Computed values

When an O vacancy near the interface between amorphous HfO2 and monolayer WS2, HfO2 on top (5.1 Å into the amorphous HfO2 from interface 2, at a site bonded to 3 Hf) is calculated with r²SCAN+rVV10 (remark: one site in one model; one charge is only metastable; the same calculation in HSE06 missed its lab check), the transition level above valence band of monolayer WS2 (+1/0) is 2.08 eV.